Calculated properties

alpha-Al$_2$O$_3$ (space group No. 167), H–N complex (H$_\text{i}$–N$_\text{O}$), charge +1, spin 1/2, about C1 symmetry, nucleus: Al with 5 O at 1.83 to 1.94 Å, 1 N at 1.93 Å and 1 H at 2.06 Å, 1.93 Å from the atom with the most spin
functional: HSE06
remark: the isotropic part lacks core polarization
smallest-magnitude principal value of the ²⁷Al hyperfine tensor: -14.4 MHz
principal ²⁷Al hyperfine coupling of second-largest magnitude: -19.8 MHz
aluminum-27 A-tensor principal value with the largest magnitude: -20.1 MHz

wurtzite AlN (space group No. 186), As substitutional on Al, charge -3, spin 1/2, about C1 symmetry, nucleus: Al with 4 N at 1.87 to 1.95 Å and 1 As at 2.52 Å, 2.52 Å from the atom with the most spin
functional: HSE06
remark: this charge is never the stable one; the isotropic part lacks core polarization
smallest-magnitude principal value of the ²⁷Al hyperfine tensor: 17.0 MHz
principal ²⁷Al hyperfine coupling of second-largest magnitude: 17.3 MHz
aluminum-27 A-tensor principal value with the largest magnitude: 43.5 MHz